Calculations on CuAgCo₄ (space group Amm2, no. 38) with WC yield an electronic density of states near the Fermi level (within about 0.2 eV) of 1.032 states/eV per atom, a spin polarisation of the electronic states near the Fermi level of -68.72 % and a max. atomic spin moment ms of 1.759 Bohr magnetons. With HISS, we obtain for Cu₂W₃Ta (space group Cmmm, no. 65) (+3% uniaxial strain along [010], other dimensions held) an electronic density of states near the Fermi level (within about 0.2 eV) of 0.578 states/eV per atom, a strain energy per atom of 15.23 meV atom⁻¹ and a stress along the uniaxial loading direction (positive for tension) of 10.56 GPa. With LDA, we obtain for In₅Cu (space group P4/mmm, no. 123) (remark: doubtful) an electronic density of states near the Fermi level (within about 0.2 eV) of 0.432 states/eV per atom. With HSE06, we obtain for Al₅Co₄Hf (space group P4/mmm, no. 123) an electronic density of states near the Fermi level (within about 0.2 eV) of 0.171 states/eV per atom. With LDA, we obtain for Pd₂RuSi₄ (space group R-3m, no. 166) (on the lattice of RuNi2Si4) an electronic density of states near the Fermi level (within about 0.2 eV) of 0.329 states/eV per atom. Calculations on Al₂Cd₅ (space group I4/mmm, no. 139) (at 2.5 GPa) with r2SCAN+SOC yield an electronic density of states near the Fermi level (within about 0.2 eV) of 0.261 states/eV per atom. Calculations on Co2Ir (space group I4/mcm) with MS-PBEl yield an electronic density of states near the Fermi level (within about 0.2 eV) of 0.920 states/eV per atom, a spin polarisation of the electronic states near the Fermi level of -23.18 % and a max. atomic spin moment ms of 1.887 Bohr magnetons. With SCAN, we obtain for T′-CuLa₂O₄ (+2.4% shear strain between [100] and [001]) an electronic density of states near the Fermi level (within about 0.2 eV) of 0.106 states/eV per atom. With HSE12+SOC, we obtain for Mg₂CdZr (space group P4/mmm, no. 123) an electronic density of states near the Fermi level (within about 0.2 eV) of 0.475 states/eV per atom and an average Fermi velocity of 5.757 10⁵ m/s. With AM05, we obtain for Al₃Co₄Ti (space group I4/mmm, no. 139) (at 12 GPa) an electronic density of states near the Fermi level (within about 0.2 eV) of 0.767 states/eV per atom and a max. atomic spin moment ms of 0.011 Bohr magnetons. With PBEsol+SOC, we obtain for AlAu₆ (space group R-3, no. 148) an electronic density of states near the Fermi level (within about 0.2 eV) of 0.297 states/eV per atom. With LDA, we obtain for fcc Pt (-3.6% uniaxial strain along [001]) an electronic density of states near the Fermi level (within about 0.2 eV) of 1.809 states/eV per atom and an average Fermi velocity of 4.203 10⁵ m/s.